C2H6Br2S (space group P21/c)
functional: HSE
theoretical energy band gap: 3.52 eV

Nd2PdGa12 (space group P4/nbm)
functional: r²SCAN
DOS at the Fermi level: 0.24 per eV per atom

Sr3TiGe2O9 (space group P-3m1)
functional: r²SCAN
formation enthalpy: -2.80 eV atom⁻¹

Na3PtO4 (space group P2/c)
functional: HSE
theoretical min. direct gap: 1.25 eV